Computed values

formula	space group	case	method	remark	result
Ba2Fe2OSe2F2	I4/mmm	(100) surface, film thickness 8.2 Å	DFT (r2SCAN)	-	N(E) within ~0.2 eV of E_F 0.132 states/eV per atom; degree of spin polarisation around E_F -99.76 %; highest spin magnetic moment among all atomic sites 3.586 μB
Sc2BiSbO8	Cmmm	(010) surface, film thickness 6.9 Å	HISS	-	theoretical minimum direct band gap 3.527 eV
Ga3Al3PAs5	Pmm2	Ga_As⁰ (next to 4 Al), 24-atom supercell, elemental reference states	WC	doubtful: it includes the strain energy of another functional's geometry	formation energy 2.95 eV
Mo5RuIrAl intermetallic	Pmm2	Ir_Ru⁰, 32-atom supercell	DFT-PBEsol	-	N(E) within ~0.4 eV of E_F 0.621 states/eV per atom